AlAg2BTeSe3 (P1) | LDA (remark: doubtful: it includes the strain energy of another functional's geometry) | formation energy from the elements -0.2 eV atom⁻¹
YSH (P6_3/mmc) | r²SCAN | formation energy from the elements -1.8 eV atom⁻¹
LuScZnIn (I4/mmm) | SCAN+rVV10 (remark: doubtful: it includes the strain energy of another functional's geometry) | formation energy from the elements -0.5 eV atom⁻¹
In2SrBa2AsP3 (Cm) | HSE06 | formation energy from the elements -0.9 eV atom⁻¹
MgRhRuTi (F-43m) | PET-MAD-S 1.6 (machine-learned potential) | formation energy from the elements -0.6 eV atom⁻¹
PbK2Br4 (C2/m) | HSE06 | formation energy from the elements -1.5 eV atom⁻¹
InAgSb (Fmmm) | LDA (remark: doubtful: it includes the strain energy of another functional's geometry) | formation energy from the elements 0.1 eV atom⁻¹
VHf3C4 (I4/mmm) | HSE06 (remark: doubtful: it includes the strain energy of another functional's geometry) | formation energy from the elements -0.8 eV atom⁻¹
AlAuSeS (Pma2) | PET-OMat-S+D3(BJ) (machine-learned potential) | formation energy from the elements -0.6 eV atom⁻¹
SrLi2S2 (P-3m1) | PBEsol | formation energy from the elements -1.7 eV atom⁻¹
TiSc2CaO6 (R3) | PBEsol | formation energy from the elements -3.4 eV atom⁻¹
In6AuPt2Pd3 (Immm) | HSE06 | formation energy from the elements -0.6 eV atom⁻¹
PtSnS2Se2 (C2/m) | HSE06+D3(BJ) | formation energy from the elements -0.5 eV atom⁻¹
KErTe2 (R-3m) | MACE-MPA-0 (machine-learned potential) | formation energy from the elements -1.4 eV atom⁻¹
Sn4Pt3 (C2/m) | MACE-MPA-0 (machine-learned potential) | formation energy from the elements -0.5 eV atom⁻¹
Sn3IrCa (I4mm) | r2SCAN+SOC | formation energy from the elements -0.4 eV atom⁻¹
ZnSrAs (C2/m) | HSE06 | formation energy from the elements -0.9 eV atom⁻¹
Pd5YSb (P4/mmm) | HSE06 | formation energy from the elements -0.9 eV atom⁻¹
GaAl2Pt9 (P-3m1) | AM05 (remark: doubtful: it includes the strain energy of another functional's geometry) | formation energy from the elements -0.6 eV atom⁻¹
NbCu5 (Cmmm) | LDA (remark: doubtful: it includes the strain energy of another functional's geometry) | formation energy from the elements 0.1 eV atom⁻¹
Al3GaSc2 (R-3m) | PET-MAD-S 1.6 (machine-learned potential) | formation energy from the elements -0.6 eV atom⁻¹
Mg3Pb3Se5Te (P3m1) | PBEsol | formation energy from the elements -0.7 eV atom⁻¹
Pb4CaS5 (Immm) | r²SCAN | formation energy from the elements -1.0 eV atom⁻¹
Au5Sc (F-43m) | r²SCAN | formation energy from the elements -0.3 eV atom⁻¹
SnZn2S4 (I-42m) | PBEsol | formation energy from the elements -0.6 eV atom⁻¹
Cu3K3P2 (R-3m) | MACE-MPA-0 (machine-learned potential) | formation energy from the elements -0.3 eV atom⁻¹
Bi2KRbF8 (C2/m) | r2SCAN+D3(BJ) (remark: doubtful: it includes the strain energy of another functional's geometry) | formation energy from the elements -2.8 eV atom⁻¹
BaPdO3 (Pm-3m) | OFR2 | formation energy from the elements -1.5 eV atom⁻¹
Ge11C5 (P3m1) | PBEsol | formation energy from the elements 1.0 eV atom⁻¹
CdZnHf10 (I4/mmm) | HSE06 | formation energy from the elements 0.0 eV atom⁻¹
AgPdSc2 (Fm-3m) | TPSS | formation energy from the elements -0.5 eV atom⁻¹
Sr2Si2AsP3 (C2) | r²SCAN | formation energy from the elements -0.8 eV atom⁻¹